ordered MgS0.8Te0.2 in I-4m2, tetragonal was studied in PET-OMat-S (machine-learned potential), where its GH equals 17.39 GPa, its Young's modulus E in the Hill approximation equals 46.63 GPa, its C11 equals 78.74 GPa, its C12 equals 27.78 GPa, its C13 equals 41.41 GPa and its C33 equals 60.06 GPa. ordered CdSe0.25Te0.75 in P-4m2, tetragonal was studied in DFT-PBEsol (remark: doubtful), where its average volume per atom equals 32.7 Å^3/atom. Within WC, MnFeTi2O6 in R3 is found to have a computed band gap Eg of 0.00 eV. Within HSE06@PBE, corundum-type Mg4Ta2O9 in P-3c1 (+2.4% biaxial strain in the (11-20) plane) is found to have a computed band gap Eg of 6.17 eV. Within MACE-MPA-0 (machine-learned potential), Ni2In-type Cu2In is found to have an average volume per atom of 15.5 Å^3/atom. ordered RbCl0.6Br0.4 in Immm, orthorhombic was studied in DFT-PBEsol, where its average volume per atom equals 37.1 Å^3/atom. Ca3O2Se in I4/mmm, tetragonal was studied in DFT-PBEsol, where its conduction-band effective mass equals 0.34 mₑ. Sc3Al2InN6 in P-1, triclinic (P-1-type order, 43% pairs of dissimilar atoms) was studied in PET-OMAD-S (machine-learned potential), where its average volume per atom equals 10.5 Å^3/atom. double perovskite Cs2InSbBr6 was studied in DFT-PBE, where its average volume per atom equals 41.5 Å^3/atom. Within DFT-PBEsol, BiNi in P6_3/mmc, hexagonal (fixed BiPd cell) is found to have a total magnetic moment per atom of 0.00 μ_B/atom. Within revTPSS, ordered Ba0.5Ca0.5RuO3 in Amm2, orthorhombic is found to have a total magnetic moment per atom of 0.39 μ_B/atom. Within PET-OMat-S+D3(BJ) (machine-learned potential), ordered Ge1.5Si1.5N4 in Imm2, orthorhombic is found to have an average volume per atom of 9.1 Å^3/atom. Within DFT-PBE, ordered Cd0.5Zn0.5Se in R3m, rhombohedral is found to have an average volume per atom of 26.6 Å^3/atom. PbZnO2 in P4mm, tetragonal was studied in DFT (LDA) (remark: doubtful: it includes the strain energy of another functional's geometry), where its heat of formation equals -1.23 eV atom⁻¹. NbMo in Cmmm, orthorhombic (strained +1.5% in shear between [010] and [100]) was studied in WC, where its density of states within about 0.2 eV of the Fermi energy equals 0.637 states/eV per atom and its average band velocity magnitude at EF equals 7.519 10⁵ m/s. Within DFT-PBEsol, KGaSe2 in I-42d (+0.8% biaxial strain in the (001) plane) is found to have an average volume per atom of 28.5 Å^3/atom.